Relaxed structures from a DFT study of Pb on Al's site in GaAl7N8 (Cm)

They can include metastable forms and reference structures, such as a clean host or a free molecule. Learned potentials proposed many of the starting structures, and made any amorphous part.

A periodic cell (Al27Ga4N32Pb, charge -3), relaxed in r2SCAN with forces of up to 0.37 eV/Å left:
64
Lattice="-5.0094 -6.2314 -5.3961 5.0094 -6.2314 5.3961 -5.0098 -6.2314 5.3975" pbc="T T T"
Al -5.01 -7.778 -2.696
N -4.372 -9.354 -1.887
Al -2.489 -9.338 -1.819
Al -2.408 -6.236 -1.789
Al -2.314 -3.067 -1.801
N -4.222 -6.527 -1.632
Ga -4.973 -9.287 -0.051
N -1.897 -9.354 -0.004
N -6.88 -9.261 -0.035
Ga -0.025 -6.23 0.039
Al 0.012 -3.07 0.049
Ga -0.006 -12.368 0.067
N -1.938 -6.223 0.057
N -1.856 -3.122 0.065
N -4.491 -10.927 0.782
Al -7.34 -10.884 0.859
Al -2.57 -10.929 0.893
N -4.363 -7.753 0.948
Al -2.494 -7.798 0.921
N 0.616 -7.817 0.915
Al -2.507 -4.658 0.924
N 0.614 -4.631 0.921
N 0.609 -1.542 0.939
Al -5.042 -14.045 2.641
N -6.899 -14.036 2.685
N -1.923 -14.008 2.708
N -6.806 -10.903 2.7
Al -4.775 -10.903 2.693
N -2.771 -10.914 2.731
N -1.887 -7.812 2.725
Al -4.994 -7.733 2.695
Al 0.038 -7.739 2.701
N -1.903 -4.662 2.72
Al -0.012 -4.642 2.689
Pb -0.298 -10.947 2.855
N -4.431 -15.545 3.527
N -4.383 -6.226 3.55
N 0.592 -6.157 3.539
Al -2.541 -15.58 3.613
N -4.532 -12.573 3.62
Al -2.66 -12.516 3.635
Al -2.507 -6.22 3.627
Al 2.484 -6.246 3.56
Al -2.62 -9.329 3.655
N -4.537 -9.234 3.662
N 0.94 -8.936 3.678
Ga -0.045 -9.456 5.225
Al -4.968 -15.571 5.347
Al 0.026 -6.271 5.341
N -1.936 -12.458 5.399
Al 0.01 -12.432 5.394
N -2.046 -9.311 5.446
N -1.844 -6.278 5.379
N 3.012 -6.247 5.355
N -4.068 -17.036 5.858
Al -2.495 -14.017 6.301
Al -2.507 -10.894 6.304
Al -2.518 -7.751 6.321
N 0.594 -7.771 6.302
Al 2.467 -7.801 6.283
N 0.635 -10.936 6.353
N -1.828 -13.951 8.033
N -1.889 -10.904 8.094
Al 0.014 -10.904 8.107

A periodic cell (Al27Ga4N32Pb, charge -3, atomic moments summing to 1 μB), relaxed in r2SCAN with forces of up to 0.37 eV/Å left:
64
Lattice="-5.0094 -6.2314 -5.3961 5.0094 -6.2314 5.3961 -5.0098 -6.2314 5.3975" pbc="T T T"
Al -5.001 -7.734 -2.691
N -4.395 -9.359 -1.905
Al -2.514 -9.32 -1.841
Al -2.38 -6.247 -1.781
Al -2.325 -3.082 -1.776
N -4.143 -6.569 -1.589
Ga -4.994 -9.281 -0.07
Ga -0.004 -12.42 0.03
Al 0.013 -9.363 0.013
N -6.908 -9.282 -0.031
N -1.932 -9.333 -0.038
Al -4.98 -6.221 -0.016
N -1.906 -6.211 0.069
Ga 0.004 -6.237 0.053
N -1.851 -3.117 0.082
Al 0.013 -3.084 0.057
N -4.522 -10.924 0.767
Al -7.346 -10.9 0.875
Al -2.619 -10.892 0.85
Al -2.512 -7.782 0.903
N 0.632 -7.826 0.926
Al -2.503 -4.659 0.925
N 0.637 -4.63 0.923
N 0.632 -1.563 0.931
N -4.386 -7.762 0.96
N -6.87 -14.042 2.659
Al -5.016 -14.04 2.69
N -1.924 -14.02 2.708
N -6.801 -10.902 2.707
Al -4.779 -10.901 2.694
N -2.797 -10.881 2.686
Pb -0.347 -10.881 2.685
N -1.924 -7.772 2.711
Al 0.006 -7.831 2.703
Al -5.011 -7.74 2.702
N -1.909 -4.657 2.72
Al -0.013 -4.662 2.686
N -4.395 -6.218 3.542
N 0.575 -6.2 3.529
N -4.433 -15.565 3.57
Al -2.539 -15.572 3.607
N -4.496 -12.561 3.636
Al -2.594 -12.477 3.603
Al -2.626 -9.299 3.606
Al -2.513 -6.213 3.611
Al 2.467 -6.245 3.554
N -4.538 -9.231 3.674
N 0.923 -8.98 3.771
Al 0.014 -6.267 5.331
N -1.912 -12.457 5.393
Ga 0.012 -9.352 5.358
N -1.973 -9.331 5.391
N -1.855 -6.281 5.368
N 3.014 -6.228 5.355
N -4.109 -17.093 5.936
Al -2.493 -14.016 6.298
Al -2.488 -10.898 6.288
N 0.62 -10.928 6.339
Al -2.496 -7.77 6.3
Al 2.49 -7.784 6.297
N 0.616 -7.732 6.345
N -1.852 -13.968 8.05
N -1.9 -10.9 8.086
Al -0.001 -10.897 8.11

A periodic cell (Al27Ga4N32Pb, charge -2, atomic moments summing to 0.5 μB), relaxed in r2SCAN with forces of up to 0.27 eV/Å left:
64
Lattice="-5.0094 -6.2314 -5.3961 5.0094 -6.2314 5.3961 -5.0098 -6.2314 5.3975" pbc="T T T"
Al -4.985 -7.799 -2.696
N -4.368 -9.376 -1.887
Al -2.485 -9.348 -1.827
Al -2.386 -6.257 -1.792
Al -2.34 -3.091 -1.801
N -4.196 -6.543 -1.628
Ga -4.992 -9.302 -0.059
N -1.89 -9.363 -0.012
N -6.909 -9.291 -0.041
Al -4.977 -6.244 0.006
Ga -0.008 -6.239 0.039
Al 0.004 -3.087 0.043
N -1.922 -6.233 0.052
N -1.869 -3.12 0.055
N -4.505 -10.934 0.779
Al -7.363 -10.899 0.869
Al -2.607 -10.92 0.859
Al -2.49 -7.808 0.909
N 0.624 -7.832 0.916
Al -2.499 -4.67 0.909
N 0.635 -4.636 0.912
N 0.624 -1.562 0.926
N -4.367 -7.778 0.954
N -6.88 -14.055 2.666
Al -5.022 -14.048 2.658
N -1.899 -14.009 2.701
N -6.812 -10.913 2.698
Al -4.775 -10.907 2.688
N -2.739 -10.902 2.699
Al -5.008 -7.753 2.696
N -1.879 -7.821 2.709
Al 0.039 -7.764 2.698
N -1.893 -4.672 2.703
Al 0.003 -4.665 2.681
Pb -0.211 -10.991 2.771
N -4.408 -15.568 3.53
N -4.373 -6.228 3.531
N 0.599 -6.189 3.544
Al -2.514 -15.579 3.587
N -4.508 -12.57 3.618
Al -2.63 -12.504 3.614
Al -2.63 -9.32 3.623
Al -2.49 -6.237 3.596
Al 2.494 -6.239 3.556
N -4.532 -9.245 3.663
N 0.869 -9.045 3.671
Al -4.965 -15.573 5.337
Ga 0.008 -9.363 5.329
Al 0.01 -6.263 5.337
Ga -4.998 -18.644 5.405
N -1.907 -12.466 5.381
N -1.974 -9.334 5.394
N -1.865 -6.277 5.366
N 3.037 -6.235 5.355
N -4.148 -17.058 5.98
Al -2.492 -14.022 6.291
Al -2.484 -10.903 6.283
N 0.628 -10.936 6.32
Al -2.5 -7.777 6.298
Al 2.502 -7.786 6.289
N 0.621 -7.748 6.312
N -1.853 -13.972 8.046
N -1.881 -10.91 8.079
Al 0.018 -10.91 8.088

A periodic cell (Al27Ga4N32Pb, atomic moments summing to 0.8 μB), relaxed in r2SCAN with forces of up to 0.23 eV/Å left:
64
Lattice="-5.0094 -6.2314 -5.3961 5.0094 -6.2314 5.3961 -5.0098 -6.2314 5.3975" pbc="T T T"
Al -4.992 -7.842 -2.693
N -4.368 -9.384 -1.86
Al -2.481 -9.354 -1.826
Al -2.43 -6.271 -1.785
Al -2.401 -3.081 -1.782
N -4.281 -6.478 -1.661
N -1.896 -9.357 -0.014
N -6.939 -9.319 -0.031
Ga -5.008 -9.328 -0.038
Al -4.99 -6.274 0.042
N -1.929 -6.235 0.029
Ga -0.001 -6.231 0.023
N -1.877 -3.112 0.035
Al 0.006 -3.112 0.026
Al -7.422 -10.909 0.849
Al -2.596 -10.9 0.848
N -4.473 -10.934 0.875
N -4.375 -7.794 0.944
Al -2.491 -7.804 0.905
N 0.619 -7.836 0.919
Al -2.498 -4.67 0.9
N 0.634 -4.642 0.917
N 0.619 -1.573 0.919
N -6.885 -14.04 2.675
Al -5.011 -14.018 2.679
N -1.885 -14.007 2.699
N -6.916 -10.91 2.694
Al -4.972 -10.908 2.696
N -2.3 -10.897 2.687
Pb -0.019 -10.905 2.693
Al -5.011 -7.785 2.687
N -1.884 -7.809 2.7
Al 0.016 -7.739 2.701
N -1.894 -4.668 2.693
Al 0.004 -4.671 2.686
N -4.404 -15.561 3.537
N -4.368 -6.244 3.504
Al -2.507 -15.574 3.575
N -4.452 -12.49 3.582
Al -2.572 -12.495 3.61
N -4.489 -9.32 3.621
Al -2.6 -9.31 3.607
Al -2.481 -6.234 3.578
N 0.604 -6.195 3.574
Al 2.501 -6.224 3.566
N 0.759 -9.105 3.696
Al -4.993 -15.555 5.32
Ga -5.008 -6.255 5.321
N -1.896 -12.465 5.384
N -1.953 -9.345 5.379
Ga 0.004 -9.309 5.436
N -1.879 -6.261 5.368
Al 0.007 -6.244 5.364
N 3.055 -6.221 5.376
N -4.263 -17.106 6.013
Al -2.496 -14.022 6.293
Al -2.486 -10.908 6.29
N 0.617 -10.936 6.295
Al -2.497 -7.782 6.293
Al 2.517 -7.779 6.299
N 0.633 -7.722 6.332
N -1.876 -13.994 8.072
N -1.877 -10.909 8.08
Al 0.017 -10.907 8.077

A periodic cell (Al55Ga8N64Pb, charge +1), relaxed in r2SCAN:
128
Lattice="-10.0192 -6.2314 0.0014 10.0192 -6.2314 -0.0014 -0.0004 -6.2314 10.7936" pbc="T T T"
N -1.897 -9.352 0.002
Al 0.003 -9.345 -0.001
N -6.907 -6.232 0.014
N 3.101 -6.232 0
N 8.056 -6.232 0
N -1.898 -3.112 0.002
Al 2.503 -10.874 0.84
Al -7.516 -7.821 0.84
Al -2.522 -10.901 0.896
N 0.618 -10.876 0.932
N -4.372 -7.76 0.906
Al -2.483 -7.793 0.895
N 0.613 -7.823 0.926
Al 2.509 -7.779 0.903
N 5.612 -7.757 0.919
Al 7.497 -7.794 0.895
N -4.373 -4.703 0.906
Al -2.484 -4.67 0.895
Al 2.509 -4.685 0.903
N 5.612 -4.706 0.919
N 0.613 -4.639 0.926
N 0.617 -1.586 0.931
N 3.193 -10.722 2.595
N -6.826 -7.974 2.595
N -1.938 -10.891 2.693
Al -0.072 -10.86 2.676
Al -4.93 -7.829 2.679
N -1.908 -7.792 2.704
Al -0.004 -7.787 2.701
N 3.114 -7.758 2.696
Al 5.015 -7.779 2.701
N 8.081 -7.804 2.691
N -1.908 -4.672 2.704
Al -0.005 -4.676 2.7
N 3.114 -4.706 2.696
Al 5.015 -4.684 2.7
Al -4.931 -4.634 2.679
Al -0.073 -1.604 2.676
Al -2.501 -12.463 3.599
N 0.359 -12.463 3.603
Pb 2.5 -12.464 3.591
Al -7.505 -9.425 3.601
N -4.406 -9.362 3.61
N 0.623 -9.354 3.561
Al -2.515 -9.348 3.605
Al 2.514 -9.271 3.601
N 5.613 -9.333 3.608
Al 7.504 -9.347 3.604
N -4.42 -6.232 3.56
Al -2.492 -6.232 3.6
N 0.583 -6.231 3.599
Al 2.489 -6.232 3.598
N 5.631 -6.231 3.565
N 0.623 -3.11 3.561
Ga -0.005 -15.577 5.403
N -1.949 -12.463 5.417
N -1.951 -9.354 5.4
N 3.101 -9.353 5.397
N -6.918 -9.341 5.398
Al -5.003 -9.349 5.403
Ga -0.006 -9.347 5.404
Al 5.016 -9.344 5.402
N 8.068 -9.341 5.399
Ga -4.927 -6.231 5.444
N -1.911 -6.231 5.4
Al 0.001 -6.231 5.401
N 3.047 -6.231 5.396
Ga 5.003 -6.231 5.398
Al -0.075 -12.463 5.455
N 3.139 -12.462 5.605
Al -2.524 -14.024 6.315
N 0.617 -13.98 6.319
Al -7.514 -10.907 6.31
N -4.41 -10.871 6.325
Al -2.524 -10.901 6.315
N 0.617 -10.944 6.319
N 5.645 -10.856 6.331
Al 7.535 -10.9 6.312
N -4.375 -7.837 6.332
Al -2.485 -7.795 6.313
N 0.612 -7.757 6.322
Al 2.505 -7.786 6.309
N 5.609 -7.822 6.324
N 0.612 -4.704 6.322
Al 2.504 -14.063 6.366
Al 2.503 -10.863 6.366
Al -5.01 -14.022 8.102
N -1.899 -14.018 8.1
Al -0.004 -14.019 8.106
N 3.121 -14.035 8.123
Al -10.015 -10.908 8.105
N -6.911 -10.902 8.101
Al -5.01 -10.903 8.102
N -1.899 -10.908 8.1
Al -0.004 -10.907 8.106
N 3.121 -10.892 8.123
Al 5.022 -10.899 8.108
N 8.128 -10.91 8.102
Al -4.998 -7.795 8.109
N -1.892 -7.785 8.104
Al 0.003 -7.786 8.104
N 3.108 -7.792 8.1
Al -2.485 -15.58 8.995
N 0.592 -15.577 8.995
Al 2.493 -15.58 8.988
Al -7.496 -12.463 8.993
N -4.419 -12.463 8.993
Al -2.514 -12.463 8.99
N 0.63 -12.463 8.953
Al 2.526 -12.463 8.999
N 5.603 -12.463 8.994
Al 7.507 -12.463 8.99
N -4.378 -9.351 8.958
Al -2.485 -9.346 8.995
N 0.592 -9.348 8.995
Al 2.493 -9.346 8.988
N 5.641 -9.343 8.956
N 0.629 -6.231 8.965
N 3.055 -15.559 10.77
Al -4.989 -12.463 10.792
N -1.945 -12.463 10.788
Ga 0.004 -12.463 10.788
Al 5.004 -12.463 10.792
Ga 10.003 -12.462 10.791
N 3.055 -9.367 10.77
Ga 5.009 -9.351 10.782
Ga -5.011 -9.343 10.784
Al 0.002 -9.349 10.792

A periodic cell (Al55Ga8N64Pb, charge -1), relaxed in r2SCAN with forces of up to 0.12 eV/Å left:
128
Lattice="-10.0192 -6.2314 0.0014 10.0192 -6.2314 -0.0014 -0.0004 -6.2314 10.7936" pbc="T T T"
N -6.906 -6.231 0.004
Al -4.99 -6.231 0.003
Ga 10.002 -6.231 0.01
Al -2.549 -10.886 0.875
N 0.612 -10.876 0.935
Al 2.516 -10.874 0.873
Al -7.503 -7.821 0.874
N -4.346 -7.755 0.893
Al -2.47 -7.793 0.892
N 0.622 -7.825 0.924
Al 2.525 -7.785 0.909
N 5.588 -7.76 0.898
Al 7.47 -7.808 0.873
N -4.346 -4.707 0.892
Al -2.47 -4.67 0.892
Al 2.525 -4.678 0.909
N 5.588 -4.702 0.898
N 0.622 -4.636 0.924
N 0.611 -1.586 0.935
N 3.266 -10.641 2.536
N -6.753 -8.055 2.536
N -2.007 -10.804 2.633
N 8.013 -7.89 2.632
Al -4.966 -10.921 2.712
Al -0.132 -10.864 2.677
Al -4.947 -7.825 2.673
N -1.891 -7.781 2.7
Al 0.008 -7.79 2.702
Al 5.053 -7.773 2.71
Al 9.887 -7.83 2.675
N 3.133 -7.74 2.7
N -1.891 -4.682 2.7
Al 0.008 -4.673 2.702
N 3.133 -4.723 2.7
Al -4.946 -4.639 2.673
N 0.631 -9.36 3.548
N 0.631 -3.103 3.548
Al -2.287 -12.463 3.595
N -0.194 -12.463 3.609
Pb 2.35 -12.464 3.572
Al -7.474 -9.397 3.572
N -4.402 -9.352 3.624
Al 7.488 -9.368 3.599
Al -2.531 -9.327 3.6
Al 2.546 -9.297 3.571
N 5.617 -9.342 3.623
N -4.388 -6.232 3.552
Al -2.484 -6.232 3.593
N 0.598 -6.231 3.599
Al 2.508 -6.231 3.598
N 5.71 -6.231 3.559
Ga 0.007 -15.564 5.387
Ga -4.976 -12.462 5.372
N -1.945 -9.357 5.397
Ga 0.007 -9.36 5.387
N 3.095 -9.355 5.396
Al 5.005 -9.358 5.398
N -6.924 -9.34 5.397
Al -5.015 -9.336 5.4
N 8.074 -9.338 5.395
Ga -4.947 -6.231 5.427
N -1.896 -6.232 5.399
Al 0.012 -6.231 5.395
N 3.065 -6.231 5.395
N -2.028 -12.463 5.518
Al -0.146 -12.463 5.452
N 3.199 -12.463 5.678
Al -2.553 -14.035 6.33
N 0.611 -13.972 6.315
Al 2.513 -14.03 6.347
N 0.61 -10.953 6.315
Al -7.502 -10.905 6.3
N -4.434 -10.857 6.332
Al -2.552 -10.891 6.329
Al 2.512 -10.895 6.347
N 5.662 -10.853 6.331
Al 7.539 -10.899 6.304
N -4.358 -7.841 6.331
Al -2.48 -7.796 6.305
N 0.618 -7.759 6.317
Al 2.517 -7.789 6.298
N 5.585 -7.837 6.33
N 0.618 -4.703 6.317
N -1.903 -14.025 8.107
Al -0.007 -14.02 8.096
N 3.112 -14.044 8.128
Al -10.014 -10.908 8.098
N -6.919 -10.905 8.1
Al -5.021 -10.901 8.104
N -1.903 -10.901 8.107
Al -0.007 -10.905 8.095
N 3.112 -10.882 8.128
Al 5.01 -10.899 8.093
N 8.129 -10.911 8.099
Al -5.009 -7.795 8.094
N -1.891 -7.783 8.1
Al 0.005 -7.785 8.097
N 3.1 -7.789 8.099
Al 4.998 -7.792 8.102
N 0.626 -12.463 8.947
Al -2.49 -15.58 8.992
N 0.587 -15.579 8.988
Al 2.487 -15.581 8.982
Al -7.502 -12.463 8.999
N -4.42 -12.463 8.989
Al -2.514 -12.463 8.987
Al 2.524 -12.463 8.989
N 5.597 -12.463 8.983
Al 7.502 -12.463 8.983
N -4.384 -9.348 8.954
Al -2.49 -9.346 8.992
N 0.587 -9.346 8.988
Al 2.487 -9.345 8.981
N 5.636 -9.346 8.953
N 0.622 -6.231 8.964
N -1.893 -15.579 10.777
Al 0.008 -15.582 10.792
N 3.042 -15.561 10.751
N -1.93 -12.463 10.78
Ga 0.017 -12.462 10.788
N 3.094 -12.463 10.787
Al 4.992 -12.463 10.781
N 8.044 -12.463 10.787
Ga -5.028 -9.359 10.787
N 3.042 -9.366 10.751
N -1.893 -9.346 10.777
Al 0.008 -9.343 10.792
Ga 4.991 -9.335 10.785

A periodic cell (Al55Ga8N64Pb, atomic moments summing to 0.8 μB), relaxed in r2SCAN:
128
Lattice="-10.0192 -6.2314 0.0014 10.0192 -6.2314 -0.0014 -0.0004 -6.2314 10.7936" pbc="T T T"
Al 0.003 -9.346 -0.001
N -6.911 -6.232 0.007
Al -4.995 -6.231 0.002
N 3.098 -6.231 0.003
N 8.051 -6.231 -0.002
Ga 10.005 -6.231 0.006
Al -2.533 -10.895 0.889
N 0.611 -10.872 0.931
Al 2.507 -10.871 0.856
Al -7.512 -7.824 0.856
N -4.359 -7.758 0.896
Al -2.479 -7.793 0.895
N 0.613 -7.823 0.927
Al 2.511 -7.783 0.908
N 5.601 -7.758 0.915
Al 7.486 -7.798 0.888
N -4.36 -4.704 0.896
Al -2.48 -4.67 0.894
Al 2.51 -4.68 0.908
N 5.601 -4.704 0.914
N 0.612 -4.639 0.927
N 0.61 -1.589 0.93
N 3.234 -10.648 2.55
N -6.785 -8.049 2.549
N -1.965 -10.869 2.676
Al -0.091 -10.866 2.68
Al -4.942 -7.83 2.673
N -1.905 -7.79 2.703
Al -0.004 -7.785 2.703
Al 5.018 -7.779 2.706
N 8.055 -7.825 2.674
Al 9.929 -7.828 2.678
N 3.115 -7.746 2.701
N -1.906 -4.673 2.702
Al -0.005 -4.678 2.703
N 3.115 -4.718 2.701
Al 5.018 -4.683 2.705
Al -4.942 -4.633 2.672
Al -2.457 -12.463 3.599
N 0.178 -12.463 3.608
Pb 2.456 -12.467 3.577
Al -7.499 -9.412 3.588
N -4.404 -9.362 3.617
N 0.619 -9.351 3.554
Al 7.496 -9.353 3.602
Al -2.523 -9.342 3.604
Al 2.521 -9.283 3.587
N 5.615 -9.333 3.616
N -4.409 -6.232 3.555
Al -2.494 -6.231 3.598
N 0.586 -6.231 3.603
Al 2.491 -6.232 3.6
N 5.65 -6.231 3.562
N 0.619 -3.112 3.554
Ga -0.003 -15.57 5.396
N -1.977 -12.463 5.445
N -1.952 -9.355 5.399
Ga -0.003 -9.355 5.395
Al 5.009 -9.35 5.402
N -6.923 -9.344 5.399
Al -5.01 -9.342 5.403
N 3.097 -9.35 5.398
N 8.067 -9.339 5.397
Ga -4.944 -6.231 5.437
N -1.907 -6.231 5.401
Al 0.001 -6.231 5.401
N 3.05 -6.231 5.397
Ga 5.011 -6.231 5.39
Al -0.095 -12.463 5.45
N 3.169 -12.462 5.674
Al -2.534 -14.027 6.319
N 0.61 -13.98 6.324
Al -7.513 -10.907 6.307
N -4.42 -10.867 6.328
Al -2.534 -10.898 6.319
N 0.61 -10.945 6.323
N 5.65 -10.853 6.333
Al 7.533 -10.899 6.308
N -4.369 -7.84 6.334
Al -2.486 -7.794 6.31
N 0.611 -7.759 6.32
Al 2.506 -7.787 6.306
N 5.6 -7.826 6.326
N 0.611 -4.702 6.32
Al 2.505 -14.048 6.361
Al 2.504 -10.877 6.361
N -1.902 -14.017 8.101
Al -0.005 -14.02 8.105
N 3.115 -14.041 8.13
N -6.915 -10.903 8.101
Al -5.016 -10.902 8.104
N -1.902 -10.908 8.101
Al -0.005 -10.905 8.104
N 3.115 -10.885 8.131
Al 5.013 -10.898 8.102
N 8.124 -10.91 8.102
Al -5.007 -7.795 8.103
N -1.895 -7.784 8.103
Al 0.001 -7.784 8.1
N 3.104 -7.791 8.1
Al 5.004 -7.791 8.103
Al 0.001 -4.677 8.1
Al -2.488 -15.577 8.993
N 0.586 -15.581 8.992
Al 2.488 -15.581 8.987
Al -7.501 -12.463 8.995
N -4.421 -12.462 8.993
Al -2.517 -12.462 8.99
N 0.627 -12.463 8.954
Al 2.525 -12.463 8.997
N 5.598 -12.463 8.99
Al 7.502 -12.462 8.988
N -4.38 -9.349 8.957
Al -2.488 -9.348 8.993
N 0.586 -9.344 8.992
Al 2.488 -9.345 8.986
N 5.639 -9.344 8.955
N 0.623 -6.231 8.965
N -1.898 -15.583 10.789
N 3.049 -15.557 10.759
N -1.942 -12.463 10.785
Ga 0.006 -12.462 10.79
Al 4.999 -12.462 10.788
Ga -5.02 -9.35 10.785
N 3.049 -9.37 10.759
N -1.899 -9.343 10.79
Al 0.003 -9.348 10.792
Ga 5 -9.343 10.784

A periodic cell (Al27Ga4N32Pb, charge +1), relaxed in HSE06 with forces of up to 0.15 eV/Å left:
64
Lattice="-5.0094 -6.2314 -5.3961 5.0094 -6.2314 5.3961 -5.0098 -6.2314 5.3975" pbc="T T T"
Al -5.08 -7.827 -2.722
Al -2.488 -9.409 -1.798
N -4.38 -9.33 -1.841
N -4.633 -6.23 -1.794
Pb -2.515 -6.23 -1.8
N -6.913 -12.462 0.019
N -6.954 -9.32 -0.015
Ga -5.009 -9.335 -0.005
N -1.903 -9.335 -0.003
N -1.903 -3.125 -0.003
N -1.88 -6.23 0.2
Al -7.513 -10.875 0.846
N -4.382 -10.929 0.894
Al -2.501 -10.902 0.883
N 0.616 -10.874 0.928
N 0.626 -7.838 0.937
N -4.391 -7.748 0.923
N 0.626 -4.622 0.937
N 0.616 -1.586 0.928
Al -2.501 -7.831 0.972
Al -2.501 -4.629 0.973
N -6.835 -14.177 2.606
N -6.835 -10.745 2.606
Al -4.935 -14.056 2.677
N -1.95 -14.028 2.688
Al -4.935 -10.867 2.677
N -1.95 -10.895 2.687
Al -0.07 -10.865 2.674
Al -5.002 -7.778 2.712
N -1.889 -7.803 2.739
Al 0.007 -7.79 2.713
N -1.888 -4.658 2.739
Al 0.008 -4.671 2.713
N -4.405 -15.594 3.608
Al -2.516 -15.575 3.601
N -4.43 -12.461 3.56
Al -2.505 -12.461 3.593
N 0.629 -9.362 3.556
N -4.406 -9.329 3.609
Al -2.517 -9.348 3.601
Al 2.521 -9.282 3.598
N -4.372 -6.23 3.567
Al -2.478 -6.23 3.608
N 0.596 -6.231 3.598
Al 2.498 -6.23 3.592
Al -5.006 -15.575 5.4
Ga -4.935 -12.462 5.444
N -1.954 -12.461 5.404
N -1.945 -9.371 5.381
Ga 0 -9.356 5.391
Al -5.006 -9.348 5.4
Al 0.006 -6.23 5.395
N 3.063 -6.23 5.389
Al -0.072 -12.462 5.452
Al -2.503 -7.816 6.243
Al -2.5 -14.019 6.315
Al -2.5 -10.903 6.316
N 0.618 -10.944 6.319
N 0.627 -7.763 6.29
Al 2.509 -7.789 6.279
N -1.889 -13.992 8.101
N -1.889 -10.931 8.101
Al 0.008 -10.914 8.108
Ga -0.001 -12.461 10.792

A periodic cell (Al27Ga4N32Pb, net moment 1 μB), relaxed in HSE06:
64
Lattice="-5.0094 -6.2314 -5.3961 5.0094 -6.2314 5.3961 -5.0098 -6.2314 5.3975" pbc="T T T"
Al -5.101 -7.835 -2.71
Al -2.48 -9.411 -1.804
N -4.381 -9.34 -1.836
N -4.826 -6.242 -1.781
Pb -2.552 -6.239 -1.802
N -6.918 -12.473 0.023
Al 0.004 -9.357 0.01
N -6.957 -9.32 -0.022
Ga -5.013 -9.345 -0.002
N -1.904 -9.345 0.003
N -1.904 -3.138 0.003
Al 0.004 -3.127 0.01
Ga 0.006 -0.011 0.008
N -1.842 -6.242 0.28
Al -7.506 -10.876 0.864
N -4.381 -10.941 0.885
Al -2.509 -10.911 0.879
N 0.611 -10.887 0.938
N 0.621 -7.856 0.947
N -4.4 -7.762 0.934
N 0.621 -4.628 0.947
N 0.611 -1.598 0.938
Al -2.499 -7.827 0.978
Al -2.499 -4.657 0.978
N -6.781 -14.271 2.564
N -6.781 -10.677 2.564
Al -4.93 -14.069 2.679
N -1.976 -14.062 2.675
Al -4.93 -10.878 2.679
N -1.975 -10.885 2.675
Al -0.091 -10.88 2.687
Al -5.009 -7.791 2.721
Al 0.001 -7.806 2.718
Al 0.001 -4.678 2.718
N -1.893 -7.82 2.755
N -1.893 -4.663 2.755
N -4.405 -15.614 3.621
Al -2.526 -15.588 3.607
N -4.403 -12.473 3.563
Al -2.461 -12.473 3.6
Al -2.526 -9.358 3.608
N 0.628 -9.375 3.561
N -4.404 -9.333 3.621
Al 2.529 -9.305 3.592
N -4.373 -6.242 3.575
Al -2.481 -6.242 3.612
N 0.587 -6.242 3.601
Al 2.491 -6.242 3.604
Ga -4.942 -12.473 5.441
N -1.981 -12.474 5.443
N -1.947 -9.396 5.375
Ga -0.004 -9.371 5.394
Al 0 -6.242 5.399
N 3.067 -6.242 5.396
Al -0.094 -12.473 5.458
Al -2.512 -14.037 6.331
N 0.609 -10.954 6.331
Al -2.512 -10.911 6.331
Al -2.496 -7.84 6.26
N 0.628 -7.774 6.281
Al 2.5 -7.804 6.275
N -1.895 -13.991 8.115
N -1.895 -10.956 8.114
Al 0.001 -10.925 8.118

A periodic cell (Al27Ga4N32Pb, charge -1), relaxed in HSE06:
64
Lattice="-5.0094 -6.2314 -5.3961 5.0094 -6.2314 5.3961 -5.0098 -6.2314 5.3975" pbc="T T T"
Ga -4.993 -6.242 -5.378
Al -5.14 -7.832 -2.708
Al -2.459 -9.379 -1.817
N -4.374 -9.327 -1.839
Pb -2.639 -6.245 -1.82
Al -2.459 -3.106 -1.816
N -6.917 -12.474 0.022
Al 0.005 -9.362 0.013
N -6.955 -9.317 -0.022
Ga -5.01 -9.336 -0.004
N -1.9 -9.334 -0.008
N -1.9 -3.148 -0.007
Al 0.005 -3.121 0.013
N -1.793 -6.241 0.27
Al -7.483 -10.877 0.889
N -4.381 -10.941 0.864
Al -2.517 -10.896 0.859
N -4.391 -7.752 0.933
N 0.621 -10.889 0.95
N 0.617 -7.869 0.953
Al -2.477 -7.804 0.966
Al -2.477 -4.679 0.966
N 0.617 -4.615 0.953
N 0.621 -1.595 0.95
N -6.717 -14.275 2.556
N -2.015 -14.131 2.633
N -2.016 -10.815 2.632
N -6.721 -10.677 2.559
Al -4.888 -14.055 2.684
Al -4.889 -10.892 2.685
Al -0.131 -10.881 2.688
Al -5.01 -7.794 2.72
Al 0.002 -7.81 2.718
Al 0.002 -4.673 2.718
N -1.89 -7.807 2.758
N -1.89 -4.676 2.758
N -4.401 -15.628 3.631
Al -2.533 -15.608 3.607
N -4.321 -12.473 3.561
Al -2.277 -12.473 3.603
N -0.214 -12.472 3.621
N 0.635 -9.387 3.557
N -4.402 -9.319 3.631
Al -2.534 -9.339 3.607
N -4.376 -6.242 3.576
Al -2.482 -6.242 3.616
N 0.592 -6.241 3.596
Al 2.496 -6.242 3.607
Ga -4.908 -12.473 5.415
N -1.946 -9.399 5.373
Ga -0.001 -9.378 5.393
Al -0.002 -6.242 5.394
N 3.075 -6.241 5.399
N -2.025 -12.474 5.529
Al -0.139 -12.473 5.465
N 0.618 -10.962 6.33
Al -2.473 -7.84 6.285
N 0.63 -7.774 6.26
Al 2.493 -7.819 6.255
Al -2.524 -14.046 6.351
Al -2.524 -10.9 6.351
N -1.895 -13.998 8.131
N -1.895 -10.951 8.13
Al -0.001 -10.921 8.117
